First-principles data

V_O near the a-HfO₂/a-In₂O₃ interface, 2.6 Å into the amorphous In2O3 from interface 2, total charge +1, reaction: H in the O vacancy → the vacancy + H on a nearby anion by HISS + transition-state theory with a kT/h prefactor (remark: one path at one site in one model; may include a change elsewhere in the stack; not checked against measurements) -> lg(k_f/s⁻¹), ZPE-corrected, at 125 °C -7.4, lg(k_f/s⁻¹), ZPE-corrected, at 400 °C 1.1
N(Si)2(Ga) dangling-bond defect near the interfaces of Si₃N₄ with the polar faces of GaN, 1.5 Å into the amorphous Si3N4 from interface 1, the Ga face, (0001), of GaN against Si3N4, total charge 0, reaction: N-H + H′2 → N-H′ + HH′ by r²SCAN+rVV10 + transition-state theory with a kT/h prefactor (remark: one path at one site in one model; not checked against measurements) -> lg(k_f/s⁻¹), ZPE-corrected, at 125 °C -4.1, lg(k_f/s⁻¹), ZPE-corrected, at 400 °C 3.1, log10 k_−1 (k_−1 in s⁻¹, reverse step, ZPE-corrected) at 125 °C -4.1, log10 k_−1 (k_−1 in s⁻¹, reverse step, ZPE-corrected) at 400 °C 3.1
V_N near the h-BN/1L-WSe₂ interface, 1.9 Å into the h-BN from interface 1, total charge +1, reaction: the N vacancy + H2 → 2 H on its cations by HISS + transition-state theory with a kT/h prefactor (remark: one path at one site in one model; an end point may not be fully relaxed; may include a change elsewhere in the stack; not checked against measurements) -> lg(k_f/s⁻¹), ZPE-corrected, at 125 °C 10.2, lg(k_f/s⁻¹), ZPE-corrected, at 400 °C 11.6, log10 k_−1 (k_−1 in s⁻¹, reverse step, ZPE-corrected) at 125 °C -14.5, log10 k_−1 (k_−1 in s⁻¹, reverse step, ZPE-corrected) at 400 °C -3.1
regular Si-N bond near the interface of nitrided SiO2 on 4H-SiC(11-20), 0.8 Å into the 4H-SiC from interface 1, total charge 0, reaction: Si-N + H2 → Si-H + H-N by HSE06 + transition-state theory with a kT/h prefactor (remark: one path at one site in one model; not checked against measurements) -> lg(k_f/s⁻¹), ZPE-corrected, at 125 °C -13.6, lg(k_f/s⁻¹), ZPE-corrected, at 400 °C -2.5, log10 k_−1 (k_−1 in s⁻¹, reverse step, ZPE-corrected) at 125 °C 2.1, log10 k_−1 (k_−1 in s⁻¹, reverse step, ZPE-corrected) at 400 °C 6.8
a regular Al-O bond near the interface of amorphous Al2O3 on amorphous In3GaZn2O8, 0.0 Å into the amorphous Al2O3 from interface 1, total charge 0, reaction: among the atoms of Al-O + HF, a step that breaks Zn-O, Zn-O, O-H, O-Al and Al-O and forms Ga-O, Zn-O, Zn-O, Zn-O, O-H and Al-O by RPBE + transition-state theory with a kT/h prefactor (remark: one path at one site in one model; a more direct path may be much lower; may include a change elsewhere in the stack; not checked against measurements) -> lg(k_f/s⁻¹), ZPE-corrected, at 125 °C 6.7, lg(k_f/s⁻¹), ZPE-corrected, at 400 °C 9.4, log10 k_−1 (k_−1 in s⁻¹, reverse step, ZPE-corrected) at 125 °C 4.9, log10 k_−1 (k_−1 in s⁻¹, reverse step, ZPE-corrected) at 400 °C 8.4
normal O site near the interface of an amorphous HfO₂ film on amorphous InGaZnO₄, 0.8 Å into the amorphous HfO2 from interface 1, total charge +1, reaction: O-H → H on another O, sought towards the channel's middle by HISS + transition-state theory with a kT/h prefactor (remark: one path at one site in one model; may include a change elsewhere in the stack; not checked against measurements) -> lg(k_f/s⁻¹), ZPE-corrected, at 125 °C 10.8, lg(k_f/s⁻¹), ZPE-corrected, at 400 °C 11.9
SiO₂ layer on Si(001) (model no. 3), Si dangling bond (backed by three Si, a centre of the Pb family) near the interface, 0.9 Å into the Si from interface 1, total charge 0, reaction: Si• + H2 → Si-H + H by LC-ωPBE + transition-state theory with a kT/h prefactor (remark: one path at one site in one model; the released atom ends up bonded, not free; the same calculation in HSE06 missed its lab check) -> lg(k_f/s⁻¹), ZPE-corrected, at 125 °C 1.8, lg(k_f/s⁻¹), ZPE-corrected, at 400 °C 6.6, log10 k_−1 (k_−1 in s⁻¹, reverse step, ZPE-corrected) at 125 °C 9.8, log10 k_−1 (k_−1 in s⁻¹, reverse step, ZPE-corrected) at 400 °C 11.3
Si DB (back-bond neighbors: 1 Ge, 1 O, 1 Si) near the SiO₂/strained Si₀.₅Ge₀.₅(001) interface (in-plane lattice constant of Si), 0.7 Å into the Si0.5Ge0.5 from interface 2, total charge 0, reaction: Si-H → bare Si + H in a nearby bond by HISS + transition-state theory with a kT/h prefactor (remark: one path at one site in one model; the same calculation in HSE06 missed its lab check) -> lg(k_f/s⁻¹), ZPE-corrected, at 125 °C -27.3, lg(k_f/s⁻¹), ZPE-corrected, at 400 °C -10.6, log10 k_−1 (k_−1 in s⁻¹, reverse step, ZPE-corrected) at 125 °C 2.9, log10 k_−1 (k_−1 in s⁻¹, reverse step, ZPE-corrected) at 400 °C 7.2